Calculated properties

HBr adsorbed on the silicon-terminated (112) face of tetragonal MoSi2 already covered with 6.5 bromine atoms per square nanometer, simulation cell of 1.24 nm² in the surface plane
functional: rev-vdW-DF2
remark: the surface itself rearranges; the layer has a lower arrangement that the search missed
length of the Br–H bond in the adsorbed state: 1.45 Å